First-principles data

DFT (r2SCAN) predicts that the (102) surface of CaSnBi2 (I-42d) has a γ<sub>surf</sub> of 0.19 J m-2. DFT (r2SCAN) predicts that titanium tantalum carbide (Ti<sub>2</sub>TaC<sub>3</sub>) (No. 164) has a magnetic moment per atom of 0.00 Bohr magnetons per atom. When GaAs (F-43m) is measured, the electronic permittivity is 10.9 (300 K). HSE06, on the structure from HSEsol predicts that zinc-blende gallium monoarsenide has a HSE06 electronic dielectric constant of 10.60. r²SCAN, from the optical spectrum predicts that lithium germanide (Li<sub>5</sub>Ge<sub>3</sub>) (No. 193) has a Drude plasma energy ħω_p of 3.20 eV. DFT (r2SCAN) gives tungsten rhenium carbide (WRe<sub>2</sub>C<sub>2</sub>) (No. 194) a magnetic moment per atom of 0.00 Bohr magnetons per atom. DFT (r2SCAN) predicts that LuScMo2C4 (P-3m1) has a mass density of 8.31 g/cm³, an energy above the lowest-energy combination of other phases of 41 meV/atom, a cohesive energy per atom of 6.65 eV/atom and a DOS at E<sub>F</sub> of 0.58 per eV per atom. r²SCAN+rVV10 predicts that Cs2Cd2Te3 (C2/c) has a magnetic moment per atom of 0.00 Bohr magnetons per atom. strained cells' levels (r²SCAN, without spin-orbit coupling) predicts that sodium aluminum telluride (NaAlTe<sub>3</sub>) (No. 62) (temperature: 600, bands: hse06, carriers: electrons, doping: 19) has a conduction-band deformation potential of 0.9 eV. DFT (r2SCAN) gives Co3BeSi4 (Immm) a compression modulus of 200 GPa. r²SCAN+rVV10 gives lutetium magnesium nitride (LuMg<sub>2</sub>N<sub>2</sub>) (No. 164) a compression modulus of 78 GPa. DFT (r2SCAN) predicts that cesium potassium oxide (CsK<sub>3</sub>O) (No. 164) has a compression modulus of 5 GPa. r²SCAN, harmonic predicts that BeH2 (P42/mnm) has a lowest zone-center optical phonon frequency from r2SCAN (imaginary modes shown as negative) of 266 cm⁻¹, a maximum Γ-point phonon frequency ω<sub>max</sub> (r²SCAN, no non-analytic term correction) of 1777 cm⁻¹, a r2SCAN minimum phonon frequency ω<sub>min</sub> over cell-doubling modes (< 0 if imaginary) of 129 cm⁻¹, a phonon ω<sub>min</sub> (r2SCAN, negative if imaginary, else 0) of 0 cm⁻¹, a maximum phonon frequency (r2SCAN) of 1777 cm⁻¹ and an average phonon frequency ⟨ω⟩ calculated with r2SCAN of 911 cm⁻¹. r²SCAN+rVV10 gives the (10-12) face of barium praseodymium selenide (BaPr<sub>2</sub>Se<sub>3</sub>) (No. 164) a γ<sub>surf</sub> of 0.61 J m-2. hybrid DFT (HSE06) predicts that platinum vanadium oxide (Pt<sub>2</sub>VO<sub>6</sub>) (No. 10) (temperature: 300) (remark: without scattering by spins) has a phonon thermal conductivity in the direction of highest conductivity at 300 K from HSE06 Boltzmann transport calculations of 77.76 W/m·K, an average isotopically pure lattice thermal conductivity at 300 K (BTE, HSE06) of 39.18 W/m·K, an a-axis lattice thermal conductivity at 300 K (BTE, HSE06) of 23.26 W/m·K, a b-axis lattice thermal conductivity at 300 K (HSE06, phonon BTE) of 77.76 W/m·K and a lattice thermal conductivity along the c axis at 300 K (BTE, HSE06) of 15.64 W/m·K. r²SCAN+rVV10 gives In7As5S3 (Cm) a mass density of 5.09 g/cm³, an energy above the lowest-energy combination of other phases of 46 meV/atom and a cohesive energy per atom of 3.32 eV/atom. DFT (r2SCAN) predicts that LiCaMgAlS<sub>4</sub> (No. 7) has a magnetic moment per atom of 0.00 Bohr magnetons per atom.